Simulation summary

intermetallic Ca2Mg3Rh (R-3m, No. 166); DFT-r2SCAN; spectral width of the hyperbolic regime 0.00 eV; average interband ε₂ between 800 and 2500 nm 39
LaIrZn2Al (Imm2); DFT-r2SCAN; spectral width of the hyperbolic regime 0.00 eV; average interband ε₂ between 800 and 2500 nm 51
calcium lanthanum germanide CaLaGe3 (Cmcm, No. 63); DFT-r2SCAN; spectral width of the hyperbolic regime 0.00 eV; average interband ε₂ between 800 and 2500 nm 28
Zr4N3 (I4/mmm); DFT-r2SCAN; spectral width of the hyperbolic regime 0.00 eV; average interband ε₂ between 800 and 2500 nm 37
intermetallic SrMgSn6 (Amm2, No. 38); DFT-r2SCAN; spectral width of the hyperbolic regime 0.00 eV; average interband ε₂ between 800 and 2500 nm 62
HfCuGa (P63/mmc); DFT-r2SCAN; spectral width of the hyperbolic regime 0.00 eV; average interband ε₂ between 800 and 2500 nm 15
Pt2RhAl (Cmmm); DFT-r2SCAN; spectral width of the hyperbolic regime 0.00 eV; average interband ε₂ between 800 and 2500 nm 42
intermetallic Co2NiCu (R-3m, No. 166); DFT-r2SCAN; spectral width of the hyperbolic regime 0.00 eV; average interband ε₂ between 800 and 2500 nm 29